Computed values

Rh4Zn3Al (P4/mmm, tetragonal); DFT-r2SCAN; per-atom electron population of the occupied Rh(4d) states: 8.7; barycentre of the filled part of the Rh 4d band referenced to the Fermi energy: -2.18 eV; per-atom electron population of the occupied Zn(3d) states: 10; barycentre of the filled part of the Zn 3d band referenced to the Fermi energy: -6.76 eV; per-atom electron population of the occupied Al(3p) states: 2.1; barycentre of the filled part of the Al 3p band referenced to the Fermi energy: -3.98 eV
BaRuSb2 (Cmcm, orthorhombic); r2SCAN+rVV10; N(E_F): 0.58 per eV per atom
SrLa2Pt9 (R-3m); DFT-r2SCAN; average imaginary part of the interband relative permittivity (800–2500 nm): 41
Na3TlCe2Se6 (C2/m); r2SCAN+rVV10; minimum Ce–Se interatomic distance: 2.91 angstrom; minimum Tl–Se interatomic distance: 2.93 angstrom; minimum Na–Se interatomic distance: 2.98 angstrom